First-principles data

formula  space group  functional  result
PtNi2W  Pnma  DFT-r2SCAN  W 5d contribution to N(E_F) in states per eV per W atom 0.86; Ni 3d contribution to N(E_F) in states per eV per Ni atom 0.45; Pt 5d contribution to N(E_F) in states per eV per Pt atom 0.30
Pd2BiSe3  P-3m1  DFT-r2SCAN  plasma energy ħω_p 3.38 eV; RMS Fermi velocity 4.77 ×10⁵ m/s; electrical resistivity times electron MFP 22.0 ×10⁻¹⁶ Ω m²; minimum plasma energy ħω_p 3.36 eV; ħω_p (max) 3.41 eV; ρ_0λ along the best axis 20.4 ×10⁻¹⁶ Ω m²